CdMg₂Cu₂Te₄ in P3̄m1, No. 164, (101̄4) facet | r2SCAN+rVV10 | E_vac − E_VBM 4.50 eV
AlZnKAs₂ in I4̄m2, No. 119, temperature: 300 | Boltzmann equation in PET-MAD, on a structure that the potential relaxed and DFT didn't | average κL at 300 K (MLIP, BTE) 3.28 W/m·K | κph at 300 K along the most thermally conductive direction, from the BTE using a machine learning potential (MLP) 4.38 W/m·K | MLIP-BTE phonon thermal conductivity at 300 K, minimised over all directions 1.08 W/m·K | ratio of κL along the most conductive direction to that along the least conductive at 300 K (Boltzmann transport, ML interatomic potential) 4.05 | average isotopically pure lattice thermal conductivity at 300 K (BTE, machine-learning potential) 3.30 W/m·K | mode-averaged relative phonon linewidth ⟨Γ/ω⟩ (MLFF + BTE, 300 K) 2.14 %
ordered BeSe₀.₅S₀.₅ in Pna2₁, No. 33 | r²SCAN | magnetization M 0.00 μ_B/atom
Ba2La4CuPtO10 in Cmmm | r2SCAN+U | volume per atom 15.5 Å^3/atom
ZnCuSe₂ in P4̄m2, No. 115 | r²SCAN | magnetization M 0.00 μ_B/atom
SnNi₃ in P6₃/mmc, No. 194 | r²SCAN | K0 187 GPa
ZnSi2C2 in R3m | r²SCAN | magnetization M 0.00 μ_B/atom
HfMgLa₂O₆ in P2₁/c, No. 14 | HSE06 | volume per atom 13.1 Å^3/atom
Be₂CoGe in Fm3̄m, No. 225 | r²SCAN | volume per atom 9.9 Å^3/atom
LiAsSeS in Cc | r²SCAN | electronic contribution to the dielectric constant from r2SCAN 7.73
Be₂ClF₇ in Cc, No. 9 | r2SCAN+rVV10 | ΔHf -2.38 eV per atom
BeGeN₂ in P4₁2₁2, No. 92 | AMSET (r2SCAN's bands fitted to HSE06's, with spin-orbit coupling) | fraction of hole scattering due to polar phonons in the pure crystal at 300 K 75 % | p-type power factor anisotropy at 300 K (AMSET, best-axis peak over worst-axis value at the same doping) 2.0 | maximum p-type power factor along the best axis at 300 K from AMSET 34.8 μW/(cm K²) | p-type conductivity at p = 10¹⁹ cm⁻³ and 300 K (AMSET) 73 S/cm | AMSET-calculated mobility at 300 K for a hole concentration of 10¹⁹ cm⁻³ 45 cm²/(V s)